- wurtzite aluminum nitride, Zn_Al-Zn_Al associate, charge +1, spin 3/2, about Cs symmetry, nucleus: Al with 4 N at 1.88 to 1.89 Å, 3.73 Å from the atom with the most spin, mean of 2 alike: r2SCAN on HSE06 geometries (remark: rough, as it's sensitive to the k-mesh; the isotropic part lacks core polarization) isotropic component of the aluminum-27 hyperfine interaction -5.54 MHz, ²⁷Al dipolar hyperfine coupling b (A∥ = a_iso + 2b) 0.59 MHz